DFT results

1. interstitial O in amorphous InGaZnO4, charge -1, with O bonded to Ga at 1.93 Å, Ga at 2.00 Å, In at 2.12 Å: r²SCAN (remark: a learned potential made the glass) Bader effective charge of that O -1.01 e
2. oxygen interstitial (O_i) in a-In-Ga-Zn-O with In:Ga:Zn = 3:2:1, q = -1, d(O–Ga) = 1.90 Å, d(O–In) = 2.15, 2.29 Å: r²SCAN (remark: a learned potential made the glass; a lower form of another sort isn't counted) Bader effective charge of that O -0.98 e
3. a-Ga-Zn-O (Ga:Zn = 5:1) containing an O_i defect, q = -1, d(O–Ga) = 1.84 Å, d(O–Zn) = 2.02, 2.07 Å: r²SCAN (remark: a learned potential made the glass) Bader effective charge of that O -1.10 e